Calculated properties

## Rb2NaIrBr6 (P-3m1), (10-10) surface, 19.1 Å film
r2SCAN+SOC results
surface energy per unit area: 0.1 J m⁻²

## InAl3P2As2 (#160), (11-20)-oriented surface, 10.0 Å film
rev-vdW-DF2 results
remark: doubtful: it includes the strain energy of another functional's geometry
surface energy per unit area: 0.9 J m⁻²

## Cd2ZnSeTe2 (#36), (100)-oriented surface, 6.6 Å film
Stillinger-Weber (force field) results
surface energy per unit area: 0.6 J m⁻²

## Ta2PtPd4 (#12), (100)-oriented surface, 8.9 Å film
TM results
remark: doubtful: it includes the strain energy of another functional's geometry
surface energy per unit area: 2.6 J m⁻²

## In2Se5 (I4/m), (100) surface, 3.6 Å film
r2SCAN meta-GGA results
surface energy per unit area: 0.4 J m⁻²

## SrMgAg2Zn2 (#164), (11-20)-oriented surface, 9.0 Å film
r2SCAN meta-GGA results
surface energy per unit area: 0.9 J m⁻²

## VNbCSn (P-6m2), (11-20) surface, 7.9 Å film
HSE06 hybrid DFT results
remark: doubtful: it includes the strain energy of another functional's geometry
surface energy per unit area: 2.0 J m⁻²

## Cu2InSi (#11), (100)-oriented surface, 7.9 Å film
N12 results
remark: doubtful: it includes the strain energy of another functional's geometry
surface energy per unit area: 1.3 J m⁻²